Formula  Symmetry  Case  Functional  Remark  Result  experiment
ZrSi<sub>2</sub>(010) slab  Cmcm, no. 63  outer planes as cut: Si2/Zr/Si/Si at depths of 0.0/2.1/2.9/4.5 Å, axes: 3.7 × 14.8 × 3.7 Å  rev-vdW-DF2  not checked against measurements  work function 5.40 eV  ZrSi2 (Cmcm): work function = 3.95 eV
Zn-doped Cu(100) with 0.25 ML Zn substituted in the surface layer  -  -  RPBE  the added element's arrangement is assumed  work function 4.21 eV  -
PtSi  Pnma  (100) surface, outer planes as cut: Si/Pt2/Si/Si at depths of 0.0/1.0/2.0/2.8 Å, axes: 5.7 × 3.6 × 6.0 Å  optB88-vdW//rev-vdW-DF2  not checked against measurements  work function 5.18 eV  PtSi (Pnma): work function = 4.97 eV
Sb-doped Ru(0001) with 0.25 ML Sb substituted in the surface layer  -  -  PBEsol  the added element's arrangement is assumed  work function 4.60 eV  -
NiAl  Pm-3m, no. 221  (5 5 -1) face, off-axis (110), non-reconstructed, step termination of lowest PBEsol energy at midpoint μ, min. coordination 7 at Al, aluminum surplus of 0.5 atoms/period after accounting for bulk and terraces  r²SCAN+rVV10 on rescaled PBEsol geometries  not checked against measurements  work function 4.77 eV  -
TiC(311) slab  Fm-3m, no. 225  slab thickness 15.7 Å, surface cell 1×1, ions relaxed, plane spacing d = 0.65 Å at the cut, as-cut terminations C and Ti  r2SCAN  may depend on the slab's thickness; r2SCAN probably overstates the clean faces' magnetism  work function (on the side cut with C outermost) 3.86 eV; work function (on the side cut with Ti outermost) 3.27 eV  -
RuAl  Pm-3m, no. 221  (3 3 -1) face, unreconstructed, vicinal to (110), second most stable step-edge termination (PBEsol, mid-range chemical potentials), lowest-coordinated atom 7-fold Ru, deficit of 0.5 Al atoms per period relative to bulk plus terraces  r²SCAN+rVV10 on rescaled PBEsol geometries  not checked against measurements; run without spin, though a magnetic state lies lower  work function 4.84 eV  -
Pd<sub>2</sub>Si(10-11) slab  P-62m, no. 189  outer planes as cut: Si/Pd/Pd/Pd at depths of 0.0/0.2/0.7/1.0 Å  rev-vdW-DF2  not checked against measurements  work function 4.91 eV  Pd2Si (P-62m): work function = 5.1 eV (approximate mid-value of reported values)